DFT results

La2Ru2GeSi in P4mm, point defect Ru_i^0, 24-atom supercell, elemental reference states
functional: PET-OMAD-S (machine-learned potential)
ΔEf: 1.3 eV

Sc4Pt2AuAg in R-3m, (11-20) surface, 11.7 Å film
functional: r2SCAN+SOC
computed electronic band gap: 0.0 eV

Rb2RuCl4Br2 in I4/mmm
functional: r²SCAN
remark: doubtful: the run may have ended in a false, metastable or unconverged electronic or spin state
density of electronic states g(E) within roughly 0.4 eV on either side of the Fermi level: 0.340 states/eV per atom
spin polarisation of the electronic states near the Fermi level: -99.35 %

Ba5AgZn4(110) surface in P4/mmm, 5.7 Å thick
functional: HSE
computed electronic band gap: 0.0 eV

LaSb, film with its surfaces parallel to the (110) planes, about 15 Å thick, with gadolinium in place of the outermost lanthanum
functional: GGA-PBEsol
E_vac − EF: 3.8 eV

LiScIrSb(110) surface in F-43m, 4.5 Å thick
functional: vdW-DF3-opt2
E_vac − EF: 2.8 eV

Co4NiAl5(110) surface in P4/mmm, 6.0 Å thick
functional: HSE
E_vac − EF: 4.8 eV

La2Fe2GeSi in P4mm
functional: SCAN
density of electronic states g(E) within roughly 0.4 eV on either side of the Fermi level: 0.805 states/eV per atom

Ti6VRh5(010) surface in Cmmm, 19.3 Å thick
functional: GGA-PBEsol
computed electronic band gap: 0.0 eV

Hf4MoGe3(101) surface in I4/mcm, 11.7 Å thick
functional: GGA-PBEsol
E_vac − EF: 3.9 eV

CrTi2NbN4 in R3m, point defect V_N^0 (next to 6 Ti), 32-atom supercell
functional: GGA-PBEsol
density of electronic states g(E) within roughly 0.4 eV on either side of the Fermi level: 0.439 states/eV per atom
spin polarisation of the electronic states near the Fermi level: 5.01 %
largest on-site spin moment: 1.977 μB

Cs2CrF6(110) surface in Fm-3m, 6.3 Å thick
functional: N12-SX
ionization potential (IP): 8.2 eV

Y5RuIr4(110) surface in P4/mmm, 4.8 Å thick
functional: HSE12s
remark: doubtful
density of electronic states g(E) within roughly 0.2 eV on either side of the Fermi level: 0.368 states/eV per atom

Nb3B2 in P4/mbm
functional: WC
density of electronic states g(E) within roughly 0.4 eV on either side of the Fermi level: 0.332 states/eV per atom

Fr2Na3I5(010) surface in C2/m, 7.4 Å thick
functional: HSE03
ionization potential (IP): 5.5 eV

half-Heusler TiNiSb, point defect Sn_Sb, 1 of 8 replaced
functional: PBEsol+DMFT
largest lasting magnetic moment of any d shell in the paramagnetic regime: 0.336 μB
maximum equal-time d-shell moment: 1.675 μB

Ti6CBi2 in I4/mmm
functional: GGA-PBEsol
E_f: -0.4 eV atom⁻¹

MgScNO in P4/mmm
functional: HISS
Voigt–Reuss–Hill shear modulus: 155.9 GPa
Young's modulus E in the Hill approximation: 371.1 GPa
C11: 420.1 GPa
C12: 62.47 GPa
C13: 113.2 GPa
C33: 376.6 GPa

YNi4GaAl2 in R-3m, (11-20) surface, 6.0 Å film
functional: optPBE-vdW
E_vac − EF: 4.6 eV

CoPt3 in I4/mmm, (100) surface, 3.8 Å film
functional: WC
density of electronic states g(E) within roughly 0.2 eV on either side of the Fermi level: 1.736 states/eV per atom
spin polarisation of the electronic states near the Fermi level: -56.74 %
largest on-site spin moment: 2.183 μB

Hf4InSn in P4/mcc, (101) surface, 8.6 Å film
functional: r2SCAN+SOC
E_vac − EF: 3.8 eV

NaTiIrSn in F-43m
functional: MACE-MPA-0 (machine-learned potential)
average volume per atom: 17 Å3/atom

Mo2Ru3Ni(11-20) surface in P3m1, 6.8 Å thick
functional: GGA-PBEsol
specific surface energy: 3.1 J/m²

Pb4CdS5(001) surface in Immm, 10.3 Å thick
functional: HSE
computed electronic band gap: 0.4 eV

Sc2Ru12P7 in P-6, Se substituting for P (7-fold site), 1 in 14
functional: r2SCAN+D3(BJ)
substitution energy E_sub: 1.8 eV

CrAl in Imma, point defect V_Cr^0, Al-rich environment, 36 atoms per supercell
functional: PET-OMat-S (machine-learned potential)
ΔEf: 1.0 eV

ScInW2O8 in P-3m1
functional: HSE
average volume per atom: 19 Å3/atom

BaSi4O9 in P-6c2, point defect Cd_Si (6-fold site), 1 of 8 replaced
functional: r2SCAN+rVV10
substitution energy E_sub: 9.6 eV

ordered LaIn0.5Ga0.5 in Fm-3m
functional: rev-vdW-DF2
density of electronic states g(E) within roughly 0.2 eV on either side of the Fermi level: 0.596 states/eV per atom
avg. Fermi velocity vF: 3.199 10⁵ m/s

W3MoS3Se5 in Pm, point defect Nb_Mo, 1 of 4 replaced
functional: rVV10
substitution energy E_sub: -0.7 eV

Ti2ZnN in P63/mmc, point defect Hg_Zn, 25% Hg-doped
functional: r2SCAN+D3(BJ)-ATM
density of electronic states g(E) within roughly 0.4 eV on either side of the Fermi level: 0.486 states/eV per atom

Cu4As(110) surface in I4/m, 8.2 Å thick
functional: N12
density of electronic states g(E) within roughly 0.2 eV on either side of the Fermi level: 0.324 states/eV per atom